Task: estimate the HSE06 result for substitutional O on the S site in freestanding 1T-ZrS₂ monolayer (remark: such sites, shapes and spins missed their lab check).
Answer: net spin magnetic moment (q = +2) 0.0 μB, O–Zr bond length to the nearest neighbor (q = +2) 2.12 Å, Bader charge of the O atom in charge state +2 -1.33 e, net spin magnetic moment (q = 0) 0.0 μB, O–Zr bond length to the nearest neighbor (q = 0) 2.11 Å and Bader charge of the O atom in charge state 0 -1.33 e